Computed values

GW (G0W0 from HSE06) run on Sn4AsIBr4 (No. 8) finished: theoretical E_gap = 1.25 eV